Simulation summary

Q: What does ωB97X-D3(BJ) give for gaseous AsH(OH)⁺ (singlet, cation of: hydrido(hydroxo)arsenic)?
A: The center-to-ligand As-H separation is 1.523 angstrom, the r(As-O) is 1.695 angstrom and the H–As–O valence angle is 92 deg.

Q: What does ωB97X-D3(BJ) give for gaseous AsH2(OSiMe3)⁺ (doublet, cation of: (trimethylsiloxy)arsine)?
A: The center-to-ligand As-H separation is 1.510 angstrom, the r(As-O) is 1.679 angstrom, the H–As–H valence angle is 109 deg, the smallest H–As–O valence angle is 105 deg and the widest angle at arsenic between As–H and As–O bonds is 110 deg.